PET-OMAD-S+D3(BJ) (machine-learned potential) run on ordered Sc0.75In0.25N (R-3m), -1.5% uniaxial strain along [0001] finished: strain energy = 2.740 meV atom⁻¹, uniaxial stress (+ tensile, − compressive) = -5.127 GPa
PBEsol+SOC run on ordered Hf0.5Ti0.5Ge (Amm2) finished: electronic density of states near the Fermi level (within about 0.2 eV) = 0.451 states/eV per atom, average Fermi velocity = 3.907 10⁵ m/s
rev-vdW-DF2 run on Nb2WMoSe8 (Pmm2) finished: ΔEf = -0.74 eV atom⁻¹
r2SCAN run on AlNbRu6 (P4/mmm) finished: unit-cell edge length a = 3.859 Å, c-axis length = 7.599 Å, D_calc = 10.65 g/cc, average distance from each atom to its closest neighbor = 2.688 Å, minimum first-shell distance around Nb = 2.729 Å, longest Nb–neighbour distance in the first coordination sphere = 2.741 Å
r2SCAN run on In2GaP3 (P3m1) finished: volume = 23.9 Å3/atom
SevenNet-l3i5 (machine-learned potential) run on NaLi2F3 (P2/m) finished: ΔEf = -2.85 eV atom⁻¹
PBEsol run on L10 NiCu (P4/mmm), -2.4% biaxial strain in the (001) plane, other dimensions held finished: lowest optical phonon frequency at Γ (imaginary shown as negative) = 211.4 cm^-1
PBEsol run on ordered MgS0.5Se0.5 (R3m) finished: volume = 24.3 Å3/atom
LDA run on BSb, isolated sheet, +1% biaxial strain in its plane finished: ionisation energy = 4.75 eV
PBEsol run on TiWSi4 (Amm2), -3.6% biaxial strain in the (001) plane finished: volume = 13.5 Å3/atom
HSE06@PBE run on ordered In0.75Ga0.25Se, isolated sheet, +4.8% uniaxial strain in its plane, at right angles to a shortest lattice vector, other dimensions held finished: calculated minimum vertical band gap = 1.724 eV
PBE run on ordered Al0.25In0.75N (Pm-3m) finished: calculated minimum vertical band gap = 1.314 eV
PBEsol run on SrCaCu2O4 (P4/mmm), -0.5% biaxial strain in the (001) plane finished: volume = 12.1 Å3/atom
PBEsol run on Sc2AlN3 (C2/m) finished: volume = 10.3 Å3/atom
PET-OMAD-S (machine-learned potential) run on Ag2CuPb (Pmn21) finished: ΔEf = 0.15 eV atom⁻¹
PBE run on Pb3ZrSn2O9 (Cm) finished: average electron effective mass = 0.51 m_e